Computed values

a mean-field microkinetic model on optB88-vdW//rev-vdW-DF2 (worse than guessing on published processes) predicts that thermal ALD of NbSi2 on Si-terminated NbSi2(10-12) from NbH3Cp2, then Si2Cl6, then H2 (doses: 10 Pa for 2 s then 100 Pa for 10 s then 100 Pa for 10 s, with 5 s purges) (remark: this model missed its lab check; the model has no sink for the precursor's carbon, so any that stays limits growth; saturation is unsure, as dense layers rebuild the surface; no growth of NbSi2, with solid C favoured; that may be false, as this functional puts deposition too far uphill) has a net growth per cycle of niobium at a deposition temperature of 400 °C of 0.00 atoms/nm² and a net growth per cycle of silicon at a deposition temperature of 400 °C of 0.00 atoms/nm².